FeCo₂Ge (P4/mmm) by PBEsol (remark: doubtful: the cell and its end members may not have kept one structure) → energy of mixing from Fe3Ge and Co3Ge in the Pm-3m structure -38.37 meV/atom